{"compound": "Ta3Ge4Si2", "space_group": "C222", "system": "+1% uniaxial strain along [001]", "method": "r²SCAN", "density of electronic states g(E) within roughly 0.2 eV on either side of the Fermi level [states/eV per atom]": 0.360, "strain energy [meV per atom]": 1.960, "σ_uniaxial (tensile > 0) [GPa]": 4.088}